First-principles data

| formula | symmetry | system | functional | remark | Na 1s core-level binding energy shift relative to substitutional Na on the Cu site in charge state 0 [eV] |
|---|---|---|---|---|---|
| cubic Cu<sub>2</sub>O | Pn-3m, cubic | Na dopant on a Cu site adjacent to a Cl dopant on an O site, charge +1, atom: Na with 3 O at 2.14 to 2.32 Å, 1 Cl at 2.51 Å and 2 Cu at 2.61 to 2.67 Å, part of the defect | HSE06 ΔSCF on r2SCAN geometries | such values missed their lab check, which had only other elements | 0.57 |